When ordered AgGa$_{2.5}$Al$_{2.5}$ (C2/m) is calculated with r2SCAN, the partial DOS of Ag 4d states at E$_F$ per eV and Ag atom is 0.054, the partial DOS of Ga 4s states at E$_F$ per eV and Ga atom is 0.10, the partial DOS of Ga 4p states at E$_F$ per eV and Ga atom is 0.24 and the partial DOS of Al 3p states at E$_F$ per eV and Al atom is 0.22.
We ran r2SCAN on SrNi$_2$Ir (R-3m) and found that its compression modulus is 95 GPa.
When K$_2$LiRhCl$_6$ (P-3m1) is calculated with r2SCAN+rVV10, the computed bandgap energy is 1.9 eV.
When Y3GaAl3 (Imm2) is calculated with r2SCAN, the 4d orbital population per Y atom (occupied states) is 2.1, the E$_F$-referenced center of mass of the occupied Y 4d partial DOS is -1.66 eV, the 4s orbital population per Ga atom (occupied states) is 1.0, the E$_F$-referenced center of mass of the occupied Ga 4s partial DOS is -7.01 eV, the 4p orbital population per Ga atom (occupied states) is 2.3 and the E$_F$-referenced center of mass of the occupied Ga 4p partial DOS is -2.70 eV.